crystal	space group	functional	E_form [eV/atom]
scandium hafnium carbide ScHf5C6	No. 12	r2SCAN	-1.04